Calculated properties

At the DFT-PBE level, Ca$_4$SO$_3$ (space group Pm$\bar{3}$m) (remark: doubtful: it includes the strain energy of another functional's geometry) shows a ΔH$_{mix}$ relative to CaO (Fm$\bar{3}$m) and CaS (Fm$\bar{3}$m) of 237.1 meV/atom.

At the DFT-PBEsol level, Ca2SO (space group P4/mmm) (remark: doubtful: the cell and its end members may not have kept one structure) shows a ΔH$_{mix}$ relative to CaO (Fm$\bar{3}$m) and CaS (Fm$\bar{3}$m) of 276.4 meV/atom.

According to revPBE+D3(BJ), Ca$_4$S$_3$O (space group Pm$\bar{3}$m) (remark: doubtful: the cell and its end members may not have kept one structure) has a ΔH$_{mix}$ relative to CaO (Fm$\bar{3}$m) and CaS (Fm$\bar{3}$m) of 177.0 meV/atom.